Computed values

According to r2SCAN, the (10-10) surface of CaTaN2 (space group R-3m) (5.4 Å film) has a surface energy of 2.0 J/m².
According to vdW-DF2, fluorite-type PtSn2 has a density of states within about 0.4 eV of the Fermi level of 0.386 states/eV per atom.
According to DD-RSH-CAM, the neutral P_Al defect (next to 4 P) in orthorhombic Al5 Ga1 P3 Sb3 (space group Pmm2, No. 25) (24-atom supercell) (remark: doubtful) has a calculated widest gap near the Fermi level of 0.421 eV and a calculated gap between filled and empty levels of 0.421 eV.
According to N12, the neutral Sn_Hf defect in trigonal Hf1 S2 Sn1 Te2 (space group P3m1, No. 156) (24-atom supercell) has a density of states within about 0.4 eV of the Fermi level of 0.293 states/eV per atom.